Simulation summary

Sr2HfRuO6 in I4/m, Cl substituting for O (6-fold site), 16.7% Cl by DFT (PBEsol) -> lattice constant a 5.632 Å, lattice constant c 9.364 Å, mean distance from the doped site to its 2 nearest neighbours 2.627 Å, change in volume per atom 17.16 %
tetragonal Cs₂SbCl₆ in I4₁/amd, No. 141, neutral v(Cl) defect (site 3 of 4), periodic cell with 36 atoms by DFT (PBEsol) -> mean outward shift of the defect site's first shell of neighbours -0.189 Å, largest shift of a host atom 0.315 Å
rhombohedral CsICl₂ in R-3m, No. 166, neutral Clᵢ defect, 32-atom cell, μi = μi(pure element) by SevenNet-0 (machine-learned potential) (remark: doubtful: it relaxed to a cell whose proportions differ from the given one's by over 8%) -> formation energy 0.07 eV
MoGeSi in I4mm, neutral Ge-on-Mo antisite, 27-atom cell, from the pure elements by DFT-LDA (remark: doubtful: it includes the strain energy of another functional's geometry) -> formation energy 4.29 eV
Nb2Mo2Se3S3 in Pm by LAK (remark: doubtful: it includes the strain energy of another functional's geometry) -> formation energy -0.87 eV/atom
rhombohedral TaW₃ in R-3m, No. 166 by DFT (PBE) -> bulk modulus 276 GPa
orthorhombic Ti₂CN in Cmmm, No. 65, (010) slab, thickness t = 4.2 Å by r2SCAN meta-GGA -> density of states within about 0.2 eV of the Fermi level 0.382 states/eV per atom
orthorhombic TiSiTaC₃ in Imm2, No. 44, neutral Ta(Ti) defect, 30-atom cell, μi = μi(pure element) by PET-OMAD-S (machine-learned potential) -> formation energy 0.59 eV